With HSE, we obtain for a tantalum-for-molybdenum substitution (Ta_{Mo}) (site 3 of 3) in niobium molybdenum germanide (Nb₆Mo₅Ge) [C2/m] (1 in 10) a density of states within about 0.4 eV of the Fermi level of 0.510 states/eV per atom.
Calculations on the (010) surface of Ga3P2As [Cc] (5.8 Å film) with HISS yield an electron affinity of 4.73 eV.
With vdW-DF3-opt1, we obtain for a sheet of Hf3S2Se3Te [Cm] (1 layer) a theoretical band gap of 0.20 eV.
Calculations on ClCsF₆(112̄0) surface [R3̄m] (11.4 Å film) with r²SCAN yield a mean distance to the nearest neighbour of 1.956 Å, a distance between the film's outermost nuclei of 11.35 Å and a shortest distance between two atoms of 1.751 Å.
With HSE, we obtain for an indium-for-lead substitution (In_{Pb}) (next to 6 Se) in Pb₅S₂Se₃ [C2/m] (1 in 15) (remark: doubtful) a net spin moment of the cell of 0.000 μB and a largest spin moment on one atom of 0.000 μB.
With r²SCAN, we obtain for a (112̄0)-oriented surface of scandium tin bismuth nitride (Sc₄SnBiN₂) [P6̄m2] (6.6 Å film) a mean distance to the nearest neighbour of 2.325 Å, a distance between the film's outermost nuclei of 6.134 Å and a shortest distance between two atoms of 2.064 Å.
With GGA-PBEsol, we obtain for the (11-20) surface of Ho2CF2 [P-3m1] (7.2 Å film) a magnetic moment of 1.60 μB/atom.
With HSE06+BSE, we obtain for AlF₄Ga₃S₄ [P3m1] a refractive index at 589 nm with excitons of 2.156.
Calculations on a 2D form of calcium bismuth oxide (CaBi₂O₄) [R3̄m] (1 layer) with rev-vdW-DF2 yield a cleavage energy of 0.23 J/m2.
With GGA-PBEsol, we obtain for Sn substituting for P (next to 3 Al and 1 Ga) in Ga5Al3N6P2 [Cm] (1 in 4) a density of states within about 0.4 eV of the Fermi level of 0.056 states/eV per atom.
Calculations on neutral nitrogen on the carbon site (N_{C}) in C₂N₅Zr₇ [P1̄] (28-atom cell) with HSE yield a density of states within about 0.4 eV of the Fermi level of 0.257 states/eV per atom.
With SevenNet-l3i5 (machine-learned potential), we obtain for neutral boron on the nickel site (B_{Ni}) (12-fold site) in BNi₆Si₂ [P31m] (27-atom cell, from the pure elements) a formation energy of 1.46 eV.
With r²SCAN, we obtain for scandium nickel aluminum germanide (Sc₂NiAl₄Ge₂) [I4/mmm] a lattice constant a of 4.028 Å, a lattice constant c of 18.70 Å, a density of 4.397 g/cm³, a mean distance to the nearest neighbour of 2.542 Å and a shortest distance between two atoms of 2.402 Å.
With r2SCAN+SOC, we obtain for a (100)-oriented surface of Ba-Al-Sn compound BaAl₂Sn₂ [P4/nmm] (7.6 Å film) a work function of 3.68 eV.
Calculations on Ti substituting for Sc (next to 3 Ga, 1 Ni, 4 Ru and 6 Sc) in Sc4Ru2NiGa [R-3m] (1 in 16) with SOGGA11 (remark: doubtful: it includes the strain energy of another functional's geometry) yield a substitution energy of 0.03 eV.
With GGA-PBEsol, we obtain for Pb substituting for Ge in Mn3GeC [R-3m] (1 in 7) a density of states within about 0.4 eV of the Fermi level of 0.766 states/eV per atom, a spin polarisation near the Fermi level of -27.59 %, a net spin moment of the cell of 20.1 μB and a largest spin moment on one atom of 0.947 μB.
Calculations on magnesium silver titanium sulfide (MgAg₂TiS₄) [I4̄] with r2SCAN+D3(BJ)-ATM (remark: doubtful: it includes the strain energy of another functional's geometry) yield a formation energy of -1.05 eV/atom.
Calculations on FrNa₂S₄Sb(100) surface [I4̄2m] (11.0 Å film) with HSE yield an electron affinity of 3.11 eV.
With r²SCAN, we obtain for La2YSc [R3m] a formation energy of 0.07 eV/atom.
With HSE12+SOC, we obtain for iridium rhodium germanide (IrRhGe₄) [I4₁/amd] a theoretical band gap of 0.00 eV.
With rVV10, we obtain for a sheet of WSSe [Pnma] (3 layers) an ionization potential of 5.13 eV.
With LDA (VWN), we obtain for CoGeSiZr [R3m] a density of states within about 0.4 eV of the Fermi level of 0.566 states/eV per atom.
Calculations on titanium gold gallium carbide (Ti₄AuGaC₂) [P6̄m2] with r²SCAN yield a lattice constant a of 3.064 Å and a lattice constant c of 13.50 Å.
With DFT-LDA, we obtain for a (100)-oriented surface of Ti-Co-Al compound TiCoAl [I4mm] (8.5 Å film) a work function of 4.14 eV.
Calculations on a (0001)-oriented surface of scandium nickel silicide (Sc₂Ni₆Si) [P3̄m1] (21.2 Å film) with GGA-PBEsol yield a density of states within about 0.2 eV of the Fermi level of 0.504 states/eV per atom.
With rSCAN, we obtain for molybdenum nitride (MoN) [P6₃/mmc] a density of states within about 0.4 eV of the Fermi level of 0.396 states/eV per atom.
With rVV10, we obtain for neutral molybdenum on the selenium site (Mo_{Se}) in MoS₂Se₂V [P6̄m2] (24-atom cell) a density of states within about 0.4 eV of the Fermi level of 0.512 states/eV per atom, a spin polarisation near the Fermi level of 0.58 %, a net spin moment of the cell of 2.076 μB and a largest spin moment on one atom of 1.562 μB.
With HLE17, we obtain for O₄SeSr(001) surface [I4₁/a] (6.1 Å film) an electron affinity of 4.38 eV.
With GGA-PBEsol, we obtain for S₅Te₂Zn₇ [Cm] a bulk modulus of 67 GPa.
Calculations on antiperovskite AsCr₃N with GGA-PBEsol (remark: doubtful) yield a magnetic moment of 0.10 μB/atom.
With r²SCAN, we obtain for the Ta-Nb-Mo compound Ta₂NbMo₁₃ [P4/mmm] a density of 11.05 g/cm³, a mean distance to the nearest neighbour of 2.741 Å, a lattice constant a of 6.347 Å, a lattice constant c of 6.349 Å, a mean distance from Nb to its 8 nearest neighbours of 2.752 Å and a mean distance from Ta to its 8 nearest neighbours of 2.755 Å.
With r2SCAN+rVV10, we obtain for a cadmium-for-indium substitution (Cd_{In}) in indium gallium zinc oxide (InGaZnO₄) [R3m] (1 in 4) a substitution energy of 3.16 eV.